DFT results

Si (Fd-3m) with Sb on 1.56% of the Si sites (7.7×10²⁰ cm⁻³), periodic array of neutral dopants, at the undoped r2SCAN lattice by r²SCAN (remark: not checked against measurements) → computed band gap change due to dopant-induced lattice strain alone 0.013 eV
germanium (space group Fd-3m) substitutionally doped with thallium to 6.8×10²⁰ atoms/cm³ (1.56 atomic percent), periodically doped with neutral impurities, r2SCAN cell parameters from before doping by r²SCAN (remark: not checked against measurements) → computed band gap change due to dopant-induced lattice strain alone -0.031 eV
GaAs (F-43m) with Zn on 1.56% of the Ga sites (3.4×10²⁰ cm⁻³), periodic array of neutral dopants, at the undoped r2SCAN lattice by r²SCAN (remark: not checked against measurements) → computed band gap change due to dopant-induced lattice strain alone 0.005 eV
F-43m GaAs host with nitrogen incorporated at 3.12% of the arsenic lattice positions (6.9×10²⁰ cm⁻³), periodically doped with neutral impurities, r2SCAN cell parameters from before doping by r²SCAN (remark: not checked against measurements) → computed band gap change due to dopant-induced lattice strain alone 0.155 eV